Calculated properties

thermal ALD of Ru on Ru(0001) from Ru(hfac)2(CO)2, then O3, then H2, doses: 10 Pa for 2 s then 100 Pa for 10 s then 100 Pa for 10 s, with 5 s purges, hfac: hexafluoroacetylacetonate
functional: a mean-field microkinetic model on RPBE//rev-vdW-DF2 (worse than guessing on published processes)
remark: this model missed its lab check; the model has no sink for the precursor's carbon, so any that stays limits growth; no growth of Ru, with solid RuO2 favoured; that may be false, as this functional puts deposition too far uphill
net areal density of Ru atoms added per cycle at 100 °C: 0.00 atoms/nm²